First-principles data

r2SCAN+rVV10 predicts that a free-standing (101) film of 8 cation layers cut from polar orthorhombic (Pca21) Hf0.5Zr0.5O2 (polar axis c, Hf and Zr in alternate planes, with 1 × (O added as a peroxide) on each face per 37 Å² cell) (remark: not checked against measurements; it may have no barrier to the lower form; only metastable; the k-mesh can miss a band edge) has an E$_{ea}$ relative to the bulk conduction-band edge (positively polarised face) of 1.79 eV and a χ (bulk CBM, P⁻ surface) of 4.01 eV.
r2SCAN+rVV10 predicts that a free-standing (010) film of 8 cation layers cut from non-polar orthorhombic (Pbcn) ZrO2 (indexed on a 5.0 × 5.6 × 5.2 Å cell, bare) (remark: not checked against measurements; the Pbcn crystal isn't quite a minimum; it may have no barrier to the lower form; only metastable; the k-mesh can miss a band edge) has an electron affinity measured from the bulk E$_{C}$ to the mean of the two surface vacuum levels of 0.08 eV.